First-principles data

crystal; space group; system; theory; ²⁷Al CQ [MHz]; local spin population from Voronoi analysis [electrons]
wurtzite AlN; P6_3mc; N-B pair (N_i–B_Al), charge +2, spin 1/2, about Cs symmetry, nucleus: Al with 4 N at 1.85 to 1.94 Å, 2.74 Å from the atom with the most spin, mean of 2 alike; PBEsol on HSE06 geometries; 8.21; 0.020